PET-OMAD-S (machine-learned potential) gives K₂CsPO₄ (I-42m) (at 5 GPa) a mean atomic volume of 16.7 Å³ per atom.

r2SCAN gives Ta₂Hf₂C₃ (I4/mmm) a mean atomic volume of 13.2 Å³ per atom.

OFR2 gives Nb₂HfN (P4/nmm) (+1% biaxial strain in the (001) plane) a mean atomic volume of 15.0 Å³ per atom.

HSE06 gives ZnCoHf (Cmcm) a mean atomic volume of 14.9 Å³ per atom.

r2SCAN gives Pb6SiO8 (F-43m) a mean atomic volume of 20.1 Å³ per atom.

HISS+SOC predicts that Co₂Mo (Cmcm) has a mean atomic volume of 11.9 Å³ per atom.

r²SCAN0+SOC gives Cd₄S₂SeTe (R3m) (+1.5% uniaxial strain along [1-100]) a mean atomic volume of 28.3 Å³ per atom.

PBEsol gives HfMgN₂ (I4₁/amd) a mean atomic volume of 11.1 Å³ per atom.

LDA gives GaHg₂Ca₃ (P4/mmm) a mean atomic volume of 24.0 Å³ per atom.

PET-MAD-S 1.6 (machine-learned potential) predicts that Rb2AuH (R-3m) has a mean atomic volume of 33.5 Å³ per atom.

r2SCAN predicts that Ta₃HfCN₃ (Amm2) has a mean atomic volume of 11.1 Å³ per atom.

HSE06 predicts that BiAuCa₂ (Fm-3m) (-0.75% biaxial strain in the (001) plane) has a mean atomic volume of 27.2 Å³ per atom.

HSE06 predicts that Cr₂ZrSiC₄ (P3m1) has a mean atomic volume of 11.4 Å³ per atom.

MACE-MPA-0 (machine-learned potential) predicts that Ti8Mo2NiPt (I4/mmm) has a mean atomic volume of 15.9 Å³ per atom.

BLYP predicts that In₃Na₂Br₂Cl₃ (Cm) has a mean atomic volume of 32.7 Å³ per atom.

PBEsol gives RbYSnBr6 (P312) a mean atomic volume of 39.1 Å³ per atom.